First-principles data

Task: estimate the r2SCAN+rVV10 with HSE06 band edges result for rhombohedral BiI3(01-12) with an orthorhombic In4Se3(100) overlayer.
Answer: valence-band edge of the film above that of the substrate 1.07 eV and conduction-band edge of the film above that of the substrate -0.309 eV